Computed values

r2SCAN+rVV10 run on pristine W(110), ZrCl4 adsorbed on a full inhibitor layer of butanethiol (bound by BuSH → C4H9* + S* + ½ H2; 2.7 per nm²), less one molecule per cell,, 1.48 nm² cell finished: nearest-neighbor distance from the molecule's Cl to surface W = 2.53 angstrom, nearest-neighbor distance from the molecule's Zr to surface W = 2.97 angstrom, vertical position of the precursor's Zr atom relative to the topmost non-hydrogen atom of the unperturbed layer, positive above = -1.8 angstrom, net Bader charge of the adsorbed molecule = -0.65 e